Calculated properties

Within r²SCAN, WHf₃C₄ (space group C2/m) is found to have a V/N of 12 A^3/atom.
A Hg atom occupying an Al lattice site (5-fold site) in Al₂SiO₅ (space group Pnnm) (1 in every 8 substituted) was studied in PBEsol, where its calculated largest gap near EF equals 2.965 eV and its calculated ε(lowest unoccupied) − ε(highest occupied) equals 0.314 eV. In the lab, undoped Al2SiO5 (andalusite, Pnnm) shows a band gap of 9.2 eV (300 K, normal-incidence specular reflectance).
Bi₂ZnF₈(010) surface (space group C2/m) (11.0-Å-thick slab) was studied in r²SCAN+D3(BJ), where its surface energy σ equals 0.5 J/m^2.
A neutral F monovacancy (next to 6 F and 3 Y) in yttrium fluoride (space group P-3c1) (supercell of 24 atoms) was studied in PBEsol, where its calculated largest gap near EF equals 5.463 eV and its calculated ε(lowest unoccupied) − ε(highest occupied) equals 0.768 eV.
Cd substituting for Bi in Pt5InBi (space group P4/mmm) (1 in 4) was studied in optB88-vdW, where its electronic DOS in a window of about ±0.4 eV centered on the Fermi energy equals 0.501 states/eV per atom.
GaIn₂Al₃P₄As₂ (space group Cm) was studied in r²SCAN (remark: doubtful), where its effective mass of electrons equals 0.17 m₀.
Within r²SCAN, neutral interstitial H in CaB₂SnO₆ (space group R-3) (supercell of 40 atoms) is found to have a max. displacement of host atoms of 0.790 Å.
Within LDA, a (110) film of Pt₅Co (thickness ≈ 8 Å, indexed as {100} in the underlying cubic cell, Fe substituted for the outermost Co) is found to have a workfunction of 5.6 eV.
Within r²SCAN+D3(BJ), Cl substituting for Se (site 1 of 3) in La8Ge3Se5 (space group R-3m) (1 in 10) is found to have an electronic DOS in a window of about ±0.4 eV centered on the Fermi energy of 0.322 states/eV per atom.
Within r²SCAN, NiRu₆Ta₅(001) surface (space group Immm) (19.1-Å-thick slab) is found to have a workfunction of 4.7 eV.
Within HISS, Ta₂Te₃ (space group C2/m) is found to have an electronic DOS in a window of about ±0.2 eV centered on the Fermi energy of 0.233 states/eV per atom.
A neutral Al monovacancy (site 4 of 7) in Al₇P₂As₃Sb₂ (space group R3m) (56-atom supercell, referenced to the pure elements) was studied in SevenNet-0 (machine-learned potential), where its formation energy E_f equals 2.6 eV.
A Se atom occupying a S lattice site (3-fold site) in Mn₃LiS₄F₂ (space group P-3m1) (1 in every 12 substituted) was studied in rVV10, where its electronic DOS in a window of about ±0.4 eV centered on the Fermi energy equals 0.350 states/eV per atom, its degree of spin polarisation around EF equals 54.23 %, its total magnetization of the cell equals 35.79 μB and its largest single-site spin moment (m_max) equals 4.021 μB.
Within LDA, a sheet of BiSbSTe2 is found to have a CBM depth below vacuum of 4.8 eV.
Cu₂BeI₄(101) surface (space group I-42m) (15.8-Å-thick slab) was studied in r²SCAN, where its surface energy σ equals 0.1 J/m^2.
Within r²SCAN+rVV10, a neutral Au-on-Sr antisite in AuCoSr₂N (space group P4/mmm) (supercell of 30 atoms) is found to have an electronic DOS in a window of about ±0.4 eV centered on the Fermi energy of 0.428 states/eV per atom.
ZnHgMg₂S₄ (space group I-42m) was studied in PBEsol, where its ΔEf equals -1.0 eV atom⁻¹.
The (010) surface of SrZrO3 (space group C2/c) (10.0 Å film) was studied in MS-B86bl, where its IP equals 4.4 eV.
BaKSb(11-20) surface (space group P6₃/mmc) (6.0-Å-thick slab) was studied in HSE06, where its surface energy σ equals 0.4 J/m^2.
A Sb atom occupying a Se lattice site (next to 1 La, 3 Na and 2 Y) in YLaNa₂Se₄ (space group P2/m) (1 in every 16 substituted) was studied in r²SCAN+D3(BJ), where its calculated largest gap near EF equals 1.105 eV and its calculated ε(lowest unoccupied) − ε(highest occupied) equals 0.236 eV.
A sheet of CdI2-type hafnium disulfide (1L nanosheet) was studied in rev-vdW-DF2, where its ΔEf equals -1.7 eV atom⁻¹.
A neutral Hf monovacancy in GaHf₂C (space group R-3m) (supercell of 28 atoms) was studied in r²SCAN+SOC, where its electronic DOS in a window of about ±0.4 eV centered on the Fermi energy equals 0.383 states/eV per atom.
A Mo atom occupying an Al lattice site in D03 AlCu₃ (1 in every 8 substituted) was studied in MS-PBEl (remark: doubtful: it includes the strain energy of another functional's geometry), where its ΔE_sub equals 2.9 eV.
Se substituting for Zn in chalcopyrite ZnSiAs2 (space group I-42d) (1 in 10) was studied in mBEEF (remark: doubtful: it includes the strain energy of another functional's geometry), where its ΔE_sub equals 2.8 eV.